We ran r2SCAN on r2SCAN+rVV10 geometries on one Xe atom in organosilicate glass (SiCOH) with CH3/Si = 2/3 (Si₂₇C₁₈O₄₅H₅₄ model) (most favorable site in one cell, center to nearest glass atom 2.93 Å before insertion, shortest contact after insertion 3.29 Å for Xe–H) (remark: not checked against measurements; the glass is a bond-switching model) and found that its solution energy (relative to the free gas, negative if bound) is 0.10 eV.